According to r2SCAN+rVV10, the reaction Si2H6(g) + H* → Si2H5* + H2(g) (exchange with a surface group; the molecule's Si atom gives one of its own H atoms to the leaving group, and takes the surface's) at a surface Si atom that is rebonded to a step on H-covered Si(001)-2×1 with rebonded SB steps (4.73 nm² cell) (remark: not checked against measurements) has an activation barrier (from the adsorbed state) of 2.14 eV, a transition-state energy (relative to the separated reactants) of 1.76 eV, a reverse barrier (from the adsorbed products) of 2.12 eV and an overall barrier (largest rise from any state to a later one, desorption included) of 2.14 eV.
According to ωB97M-V//r2SCAN+rVV10, the reaction N-H* + AlHMe2 → N-AlMe2* + H2 (AlHMe2 = hydridodimethylaluminium) on amorphous Si3N4, surface groups: 4.3 NH2/nm² + 4.3 NH/nm² (1.16 nm² of surface per supercell) (remark: r2SCAN+rVV10 missed its lab check on barriers; a higher saddle may lie on the way; its edge-sharing tetrahedra may be unusually reactive; one patch of a glass that a learned potential made; the slab has a lower form) has an activation barrier (from the adsorbed state) of 0.96 eV and a transition-state energy (relative to the separated reactants) of -0.92 eV.